DFT results

MACE-MPA-0 (machine-learned potential) gives ZrSnGe<sub>2</sub>O<sub>8</sub> in No. 111 a heat of formation of -1.98 eV per atom.

GGA-PBEsol predicts that BaSiF<sub>6</sub> (barium hexafluorosilicate) in No. 148 has a heat of formation of -3.50 eV per atom. In experiments on BaSiF6 (R-3m), the formation enthalpy is -2894 kJ/mol (298 K).

PET-OMat-S (machine-learned potential) gives BiSnIn<sub>2</sub>Au in No. 156 a heat of formation of -0.05 eV per atom.

r2SCAN meta-GGA gives Co<sub>6</sub>TaGe<sub>5</sub> in No. 65 a heat of formation of -0.02 eV per atom.

r2SCAN meta-GGA predicts that ZnMgSi<sub>2</sub>P<sub>4</sub>O<sub>16</sub> in No. 12 has a heat of formation of -2.56 eV per atom.

r2SCAN meta-GGA predicts that NiSi (nickel monosilicide) in No. 15 has a heat of formation of -0.28 eV per atom. As measured, NiSi (Pnma) has a formation enthalpy of -20.5 kcal/mol (298 K).

GGA-PBEsol gives In<sub>3</sub>Co<sub>2</sub>Mn in No. 123 a heat of formation of 0.15 eV per atom.

PET-OMAD-S (machine-learned potential) gives Pb<sub>4</sub>Ag<sub>3</sub>AuBa<sub>2</sub> in No. 115 a heat of formation of -0.30 eV per atom.

RPA@r²SCAN predicts that BiTi<sub>2</sub>As in No. 166 has a heat of formation of -0.56 eV per atom.

HSE06 hybrid DFT predicts that Pt<sub>6</sub>TiY in No. 123 has a heat of formation of -1.10 eV per atom.

r²SCAN+D4 predicts that AuSe<sub>2</sub>Br<sub>6</sub> in No. 2 (remark: doubtful: it includes the strain energy of another functional's geometry) has a heat of formation of -0.31 eV per atom.

TM gives Rb2Ga2PbSn in P4mm (remark: doubtful: it includes the strain energy of another functional's geometry) a heat of formation of -0.16 eV per atom.